r2SCAN run on CoTi2Se4, (110) thin film, ~10 Å thick, outermost Se replaced by S finished: net moment = 0.2 μB/atom